First-principles data

When GaAl4As4Sb (I-4m2) is calculated with r²SCAN (remark: doubtful), the average ε∞ is 9.338 and the directionally averaged long-wavelength refractive index is 3.056.
When ditantalum silicide (#164) is calculated with LDA, the atomic volume is 17 Å^3/atom.
We ran B3LYP on lithium magnesium gallium sulfide (LiMg2GaS4) (#121) and found that its calculated band gap is 4.7 eV.
When CsRbLiInH6 (#156) (ε_biax = -0.8% in the (0001) plane) is calculated with r²SCAN (remark: without LO-TO splitting), the highest Γ-point phonon frequency is 1379 1/cm.
We ran rVV10 on cobalt rhodium sulfide (CoRh3S8) (#166) and found that its frequency of the lowest Γ-point optical mode (negative values denote imaginary frequencies) is -109.5 1/cm.
We ran LC-ωPBE on Li2AgAl3Te6 (P31m) and found that its AgAlTe2–LiAlTe2 mixing energy (P3m1 endmembers as reference) is -0.412 meV per atom.
When CuAu-ordered GaAlN2 (P-4m2) is calculated with PET-MAD-S 1.6+D3(BJ) (machine-learned potential), the ΔHf is -1.2 eV per atom.
We ran HSE06 on Heusler ScPd2In (Fm-3m) (remark: without LO-TO splitting) and found that its highest Γ-point phonon frequency is 210 1/cm.